[HSE06 hybrid DFT] normal O site near the interface of an amorphous SiO₂ film on amorphous InGaZnO₄ (model 2), 6.4 Å into the amorphous InGaZnO4 from interface 2, total charge +1, reaction: O-H → H on another O, sought towards the channel's middle (remark: one path at one site in one model; may include a change elsewhere in the stack; not checked against measurements): energy barrier from the initial state to the transition state = 0.13 eV
[r2SCAN meta-GGA] normally bonded Si-Si pair close to the interface in SiO₂-on-Si(001) model 3, 1.6 Å into the Si from interface 1, total charge 0, reaction: Si-Si + HF → Si-F + H-Si (remark: one path at one site in one model; an end point may not be fully relaxed; not checked against measurements): energy barrier from the initial state to the transition state = 1.79 eV, E_TS − E_FS = 2.03 eV, reaction energy, ΔE = -0.24 eV
[r2SCAN meta-GGA] Si dangling bond (three Si back-bonds) near the interface of SiO₂ on Si₀.₇₅Ge₀.₂₅(001) coherently strained to Si, 0.8 Å into the Si0.75Ge0.25 from interface 2, total charge 0, reaction: Si• + HF → Si-F + H (remark: one path at one site in one model; the released atom ends up bonded, not free; not checked against measurements): energy barrier from the initial state to the transition state = 1.03 eV
[RPBE] O vacancy near the SiO₂/4H-SiC interface on the polar basal-plane faces, 5.2 Å into the amorphous SiO2 from interface 1, the Si face, (0001), of 4H-SiC against SiO2, total charge 0, reaction: Si-Si + H2O → Si-OH + H-Si (remark: one path at one site in one model; not checked against measurements): energy barrier from the initial state to the transition state = 1.45 eV, E_TS − E_FS = 2.79 eV, reaction energy, ΔE = -1.34 eV